Simulation summary

Calculations on Y5As4Te (C2/m, no. 12) with r²SCAN+rVV10 yield an electrons per atom (filled shells, Y 4d) of 2.0, an electrons per atom (filled shells, As 4s) of 1.5, a band centre from the Fermi level (filled shells, As 4s) of -11.05 eV, an electrons per atom (filled shells, As 4p) of 4.0, a band centre from the Fermi level (filled shells, As 4p) of -2.96 eV and an electrons per atom (filled shells, Te 5s) of 1.6.

With DFT-r2SCAN, we obtain for La2AuSi2 (C2/m, no. 12) an electrons per atom (filled shells, Si 3p) of 3.0 and a band centre from the Fermi level (filled shells, Si 3p) of -2.71 eV.

Calculations on Zr4Ga3Al (Pmm2, no. 25) with DFT-r2SCAN yield a resistivity times mean free path along worst axis of 31.1 ×10⁻¹⁶ Ω m².

Calculations on Sr2FeUO6 (P21/c, no. 14) with r²SCAN+U yield a mean Bader charge (Sr) of 1.63 e, a mean Bader charge (Fe) of 1.50 e, a mean Bader charge (U) of 2.91 e and a mean Bader charge (O) of -1.28 e.

Calculations on NaClF2 (R-3m, no. 166) with DFT-r2SCAN yield a field gradient Vzz (Na) of 1.04 ×10²¹ V/m², a field gradient's asymmetry (Na) of 0.00, a quadrupole coupling size (Na) of 2.63 MHz, a highest NQR line (Na) of 1.31 MHz, a field gradient Vzz (Cl) of 78.1 ×10²¹ V/m² and a field gradient's asymmetry (Cl) of 0.00.

Calculations on Ba2AcMoO6 (P21/c, no. 14) with DFT-HSE06 yield a computed band gap of 1.3 eV.

Calculations on Ni5PdS8 (F-43m, no. 216) with DFT-r2SCAN yield a permittivity at 633 nm (ε1) of -7.8 and a permittivity at 633 nm (ε2) of 18.

With DFT-r2SCAN, we obtain for ScHfNiSi2 (C2/m) a mean Bader basin volume (Sc) of 10.4 Å³, a mean Bader basin volume (Hf) of 15.4 Å³, a mean Bader basin volume (Ni) of 15.0 Å³ and a mean Bader basin volume (Si) of 18.7 Å³.